When a neutral missing fluorine atom (VF) (5-fold site) in Fr4TlF5 [I4] (40-atom cell) is calculated with GGA-PBEsol, the total spin magnetic moment of the cell is 1 μ_B and the largest local magnetic moment (spin contribution) is 0.175 μ_B.

When YVGe [P4/nmm] is calculated with SevenNet-l3i5 (machine-learned potential), the mean atomic volume is 19.8 Å3/atom.

We ran GGA-PBEsol on K3NbO2SeS [Cm] (remark: doubtful: the cell and its end members may not have kept one structure) and found that its enthalpy of mixing ΔH_mix from the Fmm2 end members K3NbO2S2 and K3NbO2Se2 is -0.142 meV atom⁻¹.

When a neutral copper interstitial defect (Cu_i) in K2CdSn [Cmcm] (32-atom cell, from the pure elements) is calculated with r²SCAN, the E_f is 1.34 eV.

We ran HSE on the (010) barium zinc oxide surface [Pna21] (7.3 Å film) and found that its γ_surf is 0.52 J/m^2.

We ran r²SCANh on germanium substituting for phosphorus (GeP) (next to 8 K and 3 Rb) in ordered Rb0.5K2.5P [P3m1] (1 in 6) and found that its total spin magnetic moment of the cell is 1 μ_B and its largest local magnetic moment (spin contribution) is 0.276 μ_B.

When the (110) surface of Sc2NiAl [P4/mmm] (11.3 Å film) is calculated with SevenNet-0 (machine-learned potential), the γ_surf is 1.19 J/m^2.

We ran HSE on silicon substituting for boron (SiB) (next to 2 N) in B5N2P2As [I-4m2] (1 in 25) (remark: doubtful: it includes the strain energy of another functional's geometry) and found that its substitutional energy is 1.65 eV.

We ran DFT-LDA on the (100) LaCo2B2 surface [I4/mmm] (7.1 Å film) and found that its work function is 4.24 eV.

When the (100) surface of Bi2S2Se [Immm] (12.2 Å film) is calculated with HSE, the E_vac − E_CBM is 3.69 eV.

We ran r²SCAN on LaRhGa4Si2 [P4/mmm] and found that its mean atomic volume is 18.3 Å3/atom.

We ran mBEEF on a neutral missing antimony atom (VSb) (site 1 of 4) in In6AlSb7 [Imm2] (28-atom cell, from the pure elements) (remark: doubtful: it includes the strain energy of another functional's geometry) and found that its E_f is 2.54 eV.